Computed values

When Si (Fd-3m) with O on 3.12% of the Si sites (1.5×10²¹ cm⁻³) (periodic array of neutral dopants, at the undoped r2SCAN lattice, site symmetry mm2, no spin-orbit coupling) is calculated with TASK on r2SCAN geometries (remark: not checked against measurements; the host is distorted throughout the cell; one dopant per cell can't show mixed charge states), the number of free charge carriers in the host bands per impurity atom is 0.00.